* ordered In0.5Ga0.5S (P63mc), neutral Ga-on-In antisite, supercell of 32 atoms: rev-vdW-DF2 calculated widest gap in the density of states around EF 0.891 eV, calculated energy gap between occupied and unoccupied states 0.891 eV
* ordered WSi1.5Ge0.5 (Amm2): PBEsol formation energy per atom -0.32 eV/atom
* ordered PbSe0.5Te0.5 (Imma), Sb substituting for Te (site 2 of 2), 12.5% Sb substitution: r²SCAN (remark: doubtful: the moment doesn't fit the electron count, so bands are partly filled on this k-mesh) net magnetic moment of the simulation cell (spin only) 0.652 Bohr magnetons, maximum atom-resolved spin moment 0.120 Bohr magnetons
* Ba3Nb2TiO9 (P-3m1), neutral vacancy on the Nb sublattice, relative to the pure elements, supercell of 30 atoms: r²SCAN+rVV10 (remark: doubtful: it includes the strain energy of another functional's geometry) ΔEf 6.15 eV
* ScNb2B6 (10-10) (P6/mmm), 9.3 Å thick film: PBEsol work function 4.90 eV
* Ru3CuAl6 (C2), Fe substituting for Cu, 1 in 4: HISS N(E) within ~0.4 eV of EF 0.218 states/eV per atom
* ordered Cd0.8Zn0.2S (I-4): PET-OMat-S (machine-learned potential) elastic constant C44 29.11 GPa, VRH Poisson's ratio 0.337, longitudinal wave velocity of the polycrystalline aggregate 4.289 km/s, transverse acoustic velocity vT in polycrystalline form 2.128 km/s, Debye temperature (elastic) 243.8 K
* Ti3RhCo5Ir3 (P2/m): PBEsol formation energy per atom -0.48 eV/atom
* Ta2V2C3 (C2/m), (001) surface, 14.9 Å film: OFR2 N(E) within ~0.2 eV of EF 0.521 states/eV per atom
* YScIn2N4 (1 1 0) (P4mm), 11.7 Å thick film: PBEsol surface formation energy 0.93 J/m2
* Cs4BeP2 (R-3m): PBEsol (remark: without LO-TO splitting) maximum zone-center phonon frequency (no LO-TO splitting) 849 cm-1
* KLi2Sb, (010)-oriented film, thickness ≈ 14 Å, indices referred to the ordered cell, In substituted for the outermost Li: PBEsol ionization potential 4.03 eV
* FeCoNi2 (P-3m1): HSE06 (remark: doubtful: the run may have ended in a false, metastable or unconverged electronic or spin state) magnetic moment 1.64 μ_B/atom
* In3BiTe4 (I4/mmm): HSE06 calculated VBM–CBM gap 0.00 eV
* Ti5Se4 (I4/m), (110) surface, 6.8 Å film: r²SCAN+SOC (remark: doubtful: it includes the strain energy of another functional's geometry) surface formation energy 0.55 J/m2
* ZrRuCoGa (F-43m), (110) surface, 10.8 Å film: v2-sregTM N(E) within ~0.2 eV of EF 0.559 states/eV per atom
* PtPdNi6 (P4/mmm), Mn substituting for Pd, substitution level 1/4: r²SCAN+rVV10 N(E) within ~0.4 eV of EF 1.009 states/eV per atom, spin polarization near the Fermi level -68.62 %, net magnetic moment of the simulation cell (spin only) 25.34 Bohr magnetons, maximum atom-resolved spin moment 3.712 Bohr magnetons
* InNiO3 (0 0 1) (Pnma), 7.6 Å thick film: LDA (remark: doubtful: it includes the strain energy of another functional's geometry) surface formation energy 1.79 J/m2
* ScHfZr6 (Amm2), neutral vacancy on the Hf sublattice, relative to the pure elements, supercell of 32 atoms: SOGGA (remark: doubtful: it includes the strain energy of another functional's geometry) ΔEf 2.78 eV
* NbPd4 (I4/m), (100) surface, 12.5 Å film: SevenNet-l3i5 (machine-learned potential) surface formation energy 1.86 J/m2
* In3AlAs2Sb2 (Pmm2), P substituting for Sb (next to 4 In), 1 in 8: LC-ωPBE+SOC calculated widest gap in the density of states around EF 4.893 eV, calculated energy gap between occupied and unoccupied states 4.893 eV
* infinite-layer SrCuO2, W substituting for Cu, substitution level 1/8: PET-OMAD-S (machine-learned potential) energy of substitution -2.28 eV
* TiPtNiZn (1 0 0) (I-4m2), 5.7 Å thick film: PBEsol surface formation energy 2.25 J/m2
* ZnTe (R-3m), atomically thin sheet, 3-layer: HISS ionization potential 5.82 eV [experiment: ZnTe (F-43m): ionisation energy = 5.79 eV]
* MnCr2WO8 (1 0 0) (Cmmm), 9.5 Å thick film: HSE06 (remark: not the ground state) calculated VBM–CBM gap 0.00 eV
* SrPd2GeP (I4mm): vdW-DF3-opt2 N(E) within ~0.4 eV of EF 0.495 states/eV per atom
* GeSi2 (Pm), B substituting for Si (site 4 of 8), substitution level 1/16: optB88-vdW (remark: doubtful) energy of substitution 0.79 eV
* Ti5Te (1 0 0) (Cmmm), 6.0 Å thick film: r²SCAN+SOC surface formation energy 1.52 J/m2
* LuSBr (Pmmn), As substituting for S, substitution level 1/8: DD-r²SCANH calculated energy gap between occupied and unoccupied states 2.007 eV, net magnetic moment of the simulation cell (spin only) 1 Bohr magnetons, maximum atom-resolved spin moment 0.516 Bohr magnetons
* ordered CuBr0.5Cl1.5 (Pm): HSE06+D3(BJ) maximum atom-resolved spin moment 0.627 Bohr magnetons
* IrCu3 (P63/mmc): HSE06 N(E) within ~0.2 eV of EF 0.506 states/eV per atom
* Ag2In3 (C2/m): PBEsol N(E) within ~0.2 eV of EF 0.356 states/eV per atom